Na3La2AcTe6 (C2/m)
functional: rev-vdW-DF2
remark: doubtful: it includes the strain energy of another functional's geometry
ΔH_mix relative to NaAcTe2 (R-3m) and NaLaTe2 (R-3m): 1.726 meV/atom